Simulation summary

With binary-encounter-Bethe (BEB) theory on Hartree-Fock orbitals with an ωB97M-V threshold, we obtain for gaseous Ni(CO)3(NMe3) (name: tricarbonyl(trimethylamine)nickel) (remark: not checked against measurements; its ionization threshold is unsure; Hartree-Fock's electronic state may differ from DFT's) a k_iz (Maxwellian, T_e = 2 eV) of 4.2e-16 m³/s, a k_iz (Maxwellian, T_e = 3 eV) of 2.8e-15 m³/s, a k_iz (Maxwellian, T_e = 5 eV) of 1.8e-14 m³/s and a k_iz (Maxwellian, T_e = 10 eV) of 1.1e-13 m³/s.

With GGA-PBEsol, we obtain for the band of the bend of OH bonded to Si (mixed with the Si-O stretch of OH bonded to Si; 3 modes per cell) at the reacting site after the step O-H* + HfBr4 → O-HfBr3* + HBr on hydroxylated (101) face of α-cristobalite SiO2 with 4.9 OH nm⁻² present as single silanols (cell covering 1.6 square nanometres) (remark: such values missed their lab check in r2SCAN+rVV10; the product may have lower forms; less sure, as it couples to atoms that were held) an intensity-weighted ⟨ν̃_harm⟩ of 860 cm-1.

With r2SCAN on HSE06 geometries, we obtain for Mg on a lattice site (MgC) in diamond (C) (charge -1, spin 1/2, about C3v symmetry, nucleus: Mg with 12 C at 1.83 to 2.57 Å, part of the defect, 1.88 Å from the atom with the most spin) (remark: the isotropic part lacks core polarization) an isotropic part of the ²⁵Mg hyperfine tensor of 6.78 MHz and an anisotropic ²⁵Mg hyperfine coupling constant b (A∥ = a + 2b) of -6.86 MHz.

Calculations on interstitial Na at the C core of the basal 30° Shockley partial in SiC (P63mc) (4H polytype, Burgers vector 1/3⟨1-100⟩, line along ⟨11-20⟩, glide plane (0001), core structure: glide set, with its core atoms paired along the line, one defect per 12.3 Å of line) with r²SCAN yield a shortest interatomic distance from Na in the bulk crystal (charge state +1) of 2.09 Å and a Löwdin charge of Na in the bulk, charge state +1 of 0.82 e.